Calculated properties

| Crystal | Symmetry | Theory | Result |
|---|---|---|---|
| Fe8N | I4/mmm | r²SCAN | vF (rms) 3.18 10⁵ m/s; ω_p²(majority spin) − ω_p²(minority spin) -1.7 eV² |
| CaCu4Be | P-6m2 | r²SCAN | vF (rms) 7.86 10⁵ m/s |
| PaB12 | Fm-3m | r²SCAN | vF (rms) 4.47 10⁵ m/s |
| ZrIr3B | Pm-3m | r²SCAN | vF (rms) 2.91 10⁵ m/s |